Formula; Space group; Case; Method; Remark; Energy of substitution [eV]
zinc-blende boron antimonide; -; Zn-for-B substitution, 1 in 27; DFT-PBEsol; -; 0.71
trigonal Mo2SSe2Te; P3m1, trigonal; chlorine atom occupying a tellurium lattice site (Cl_Te), doped at 1 in 4, biaxially strained by +1.6% in the (0001) plane; PBE+D3(BJ); -; -0.07
monoclinic Ru2GeSi; P21, monoclinic; manganese atom occupying a ruthenium lattice site (Mn_Ru) (next to 3 Ge, 6 Ru and 4 Si), site fraction 1/16; DFT-r2SCAN; doubtful: it includes the strain energy of another functional's geometry; 0.46
monoclinic In5AlP6; Pm, monoclinic; mercury atom occupying an indium lattice site (Hg_In) (site 2 of 5), site fraction 1/10; DFT-PBE; -; 1.46
tetragonal Th8Cd3Cu; P422, tetragonal; gold atom occupying a cadmium lattice site (Au_Cd) (site 3 of 3), site fraction 1/6; DFT-PBEsol; -; -1.08
rhombohedral Ba3SrSi8; R32, rhombohedral; germanium atom occupying a silicon lattice site (Ge_Si) (site 2 of 2), site fraction 1/16; PET-OMAD-S (machine-learned potential); -; -0.17
rhombohedral Y2CoAgBi2; R3m, rhombohedral; hafnium atom occupying an yttrium lattice site (Hf_Y) (next to 1 Co), site fraction 1/8; PET-OMAD-S (machine-learned potential); -; 1.44
monoclinic HfTiS4; Pc, monoclinic; phosphorus atom occupying a sulfur lattice site (P_S) (site 4 of 4), site fraction 1/16; DFT-r2SCAN; -; 2.06
Li3N; P6/mmm; C substituting for N, under +1% of biaxial strain in the (0001) plane, 1 in 8; MACE-MPA-0 (machine-learned potential); -; 3.60
rhombohedral Ge3Si; R-3m, rhombohedral; aluminum atom occupying a silicon lattice site (Al_Si), site fraction 1/8; PET-OMAD-S (machine-learned potential); -; 0.30
CuAl2-type Ta2Ni; I4/mcm, tetragonal; zinc atom occupying a nickel lattice site (Zn_Ni), site fraction 1/8; DFT-PBEsol; -; 1.01
YSc4N5; R-3m; C substituting for N (site 2 of 3), 1 in 15; DFT-PBE; -; 3.73
tetragonal Y2ScInN4; I-4m2, tetragonal; silicon atom occupying an indium lattice site (Si_In), site fraction 1/4; DFT-PBEsol; -; -0.36
tetragonal Cu2CoSnS4; I-42m, tetragonal; chromium atom occupying a cobalt lattice site (Cr_Co), site fraction 1/4; WC; doubtful: it includes the strain energy of another functional's geometry; -0.16
ZrOsP; P31m; S substituting for P (next to 6 Os and 3 Zr), 1 in 9; DFT-r2SCAN; -; 1.22
monoclinic MnZnS2; Cm, monoclinic; aluminum atom occupying a zinc lattice site (Al_Zn), site fraction 1/8; DFT-PBE; -; 0.23
ScBi2SbTe6; -; cadmium atom occupying a bismuth lattice site (Cd_Bi) (site 2 of 2) in a sheet, site fraction 1/4; DFT-PBEsol; -; 0.45
rhombohedral Ta2NbN3; R32, rhombohedral; hafnium atom occupying a tantalum lattice site (Hf_Ta), site fraction 1/8; optB88-vdW; doubtful: it includes the strain energy of another functional's geometry; -0.50
tetragonal Zr2CN; P4/mmm, tetragonal; scandium atom occupying a zirconium lattice site (Sc_Zr) (next to 2 C and 4 N), site fraction 1/16; DFT-PBE; doubtful: it includes the strain energy of another functional's geometry; -0.16
cubic Ge3N4; I-43d, cubic; sulfur atom occupying a nitrogen lattice site (S_N), site fraction 1/16; PBE+D3; -; 2.33
trigonal InAl5N6; P3m1, trigonal; zinc atom occupying an aluminum lattice site (Zn_Al) (site 1 of 5), site fraction 1/20; MACE-MPA-0 (machine-learned potential); -; 3.54
tetragonal TiHfCN; P4mm, tetragonal; phosphorus atom occupying a nitrogen lattice site (P_N) (next to 1 Hf and 5 Ti), site fraction 1/8; DFT-r2SCAN; doubtful; 3.00
PbCdTe2; R-3m; Sb substituting for Te, 1 in 14; DFT-PBE; -; 1.07
LaPt2Si2; Cmme; Ga substituting for Si (5-fold site), 1 in 12; PET-OMat-S (machine-learned potential); -; 0.27
SnBiSbTe4; -; indium atom occupying a tin lattice site (In_Sn) in a sheet, site fraction 1/4; DFT-PBE; -; 0.26
trigonal In4Al2As3Sb3; P3m1, trigonal; tin atom occupying an antimony lattice site (Sn_Sb) (site 3 of 3), site fraction 1/9; DFT-PBEsol; -; 0.92
Hf3S2Se2Te2; -; arsenic atom occupying a tellurium lattice site (As_Te) in a sheet, site fraction 1/6; DFT-PBEsol; -; 0.87
monoclinic Ga3AlP2Sb2; Cm, monoclinic; selenium atom occupying an antimony lattice site (Se_Sb) (next to 2 Al and 2 Ga), site fraction 1/8; PET-OMAD-S (machine-learned potential); -; -0.94
trigonal SiGe11; P3m1, trigonal; indium atom occupying a silicon lattice site (In_Si), site fraction 1/4; PET-OMat-S (machine-learned potential); -; 0.61
monoclinic TaSbO5; Pm, monoclinic; tungsten atom occupying an antimony lattice site (W_Sb), site fraction 1/4; DFT-PBEsol; doubtful: it includes the strain energy of another functional's geometry; -3.22
tetragonal KIn4; I4/mmm, tetragonal; hafnium atom occupying a potassium lattice site (Hf_K), site fraction 1/5; PET-MAD-S 1.6 (machine-learned potential); -; 3.05
IrO2; P42/mnm; F substituting for O, 1 in 16; DFT-PBEsol; doubtful: it includes the strain energy of another functional's geometry; 0.57